When ZrTaTi6 (Amm2, #38) is calculated with HSEsol, the average volume per atom is 17.6 Å³/atom.

When BaPdAs (P-6m2, #187) is calculated with LDA (remark: doubtful: the average over energy may be far from the value at the Fermi level itself, and can even change the other way), the electronic density of states near the Fermi level (within about 0.2 eV) is 0.660 states/eV per atom.